Simulation summary

hydrogenated amorphous silicon carbide (SiC:H) with 42% H (modelled as Si40C44H60), reaction Si-Si + H2O → Si-OH + H-Si of one molecule with one Si-Si bond, at one 2.49 Å bond picked for a low product, with the attacked Si bonded to 1 H, 2 C and 1 Si, and the leaving Si to 3 C and 1 Si at angles of 98°, 107° and 135° to the bond, before the molecule comes
functional: r2SCAN+rVV10
remark: the glass is a bond-switching model
Bader charge of the attacked Si: 2.13 e
Bader charge of the leaving Si: 1.84 e

porous carbon-doped oxide (SiCOH) with a methyl-to-silicon ratio of 2:3 (Si₂₇C₁₈O₄₅H₅₄ supercell), reaction Si-O + NH3 → Si-NH2 + H-O of one molecule with one Si-O bond, at one 1.63 Å bond picked for a low product, with the attacked Si bonded to 3 O and 1 C, and the leaving O to 2 Si at an angle of 138° to the bond, with the molecule beside it, before it reacts
functional: r2SCAN+rVV10
remark: the glass is a bond-switching model
Bader charge of the attacked Si: 3.16 e
Bader charge of the leaving O: -1.64 e
Bader charge of the molecule's N: -1.19 e
Bader charge of the transferred H: 0.41 e